Calculations on the SnCuNi₂ (100) surface (space group Fm3̄m, cubic) (top layer half a layer of Ni, then CuSn) with r2SCAN yield a mean of the two principal surface stresses (tension positive) of 0.2 N/m. Calculations on the PtMg₂Si (101̄0) surface (space group P6₃/mmc, hexagonal) (top layer half a layer of Si, then Mg₂Pt) with r2SCAN yield a mean of the two principal surface stresses (tension positive) of 2.2 N/m. With r2SCAN, we obtain for the CuYP₂ (100) surface (space group P4/nmm, tetragonal) (top layer CuYP2, then CuYP2) a mean of the two principal surface stresses (tension positive) of 0.3 N/m. Calculations on the CaBa₂Si₂O₆ (011̄5) surface (space group R3̄m, rhombohedral) (top layer BaO, then SiO₂) with r2SCAN yield a mean of the two principal surface stresses (tension positive) of 2.5 N/m. With r2SCAN, we obtain for the ScAgS₂ (101̄1) surface (space group P3̄m1, trigonal) (top layer half a layer of Ag, then S) a mean of the two principal surface stresses (tension positive) of 0.4 N/m. Calculations on the Ni₂Ag₂TeO₆ (001) surface (space group C2/m, monoclinic) (top layer half a layer of Ag, then 3 O) with r²SCAN+U yield a mean of the two principal surface stresses (tension positive) of -0.3 N/m. With r2SCAN, we obtain for the AuNd₂P₂O (201̄) surface (space group C2/m, monoclinic) (top layer Nd, then P) a mean of the two principal surface stresses (tension positive) of 2.1 N/m. With r²SCAN+rVV10, we obtain for the SbSe₂ (112̄) surface (space group C2/m, monoclinic) (top layer SbSe₂, then SbSe₂) a mean of the two principal surface stresses (tension positive) of -0.2 N/m. With r2SCAN, we obtain for the (10-12) surface of YCuSi (space group P63/mmc) (ending in CuSi over 2 Y) a mean of the two principal surface stresses (tension positive) of 1.5 N/m. With r2SCAN, we obtain for the InCa₄O₅ (310) surface (space group I4/m, tetragonal) (top layer InCa4O5, then InCa4O5) a mean of the two principal surface stresses (tension positive) of 3.0 N/m. With r2SCAN, we obtain for the VB₃ (0001) surface (space group R3̄m, rhombohedral) (top layer B, then B and V) a mean of the two principal surface stresses (tension positive) of 0.5 N/m. With r2SCAN, we obtain for the Ti₃HfN (010) surface (space group Pmn2₁, orthorhombic) (top layer Hf, then Ti) a mean of the two principal surface stresses (tension positive) of 0.9 N/m.